| Compound | Symmetry | Case | Method | ²⁷Al quadrupolar coupling constant [MHz] | Voronoi spin population of the atom [electrons] |
|---|---|---|---|---|---|
| alpha-Al2O3 | R-3c | C on O's site next to a vacancy of O, charge -1, spin 1/2, about C1 symmetry, nucleus: Al with 5 O at 1.85 to 1.99 Å, 3.27 Å from the atom with the most spin | DD-PBE0 on HSE06 geometries | 6.25 | 0.188 |
| wurtzite AlN | P63mc | interstitial N, charge +2, spin 1/2, about C1 symmetry, nucleus: Al with 4 N at 1.83 to 1.95 Å, 2.75 Å from the atom with the most spin | r²SCAN on HSE06 geometries | 17.4 | 0.033 |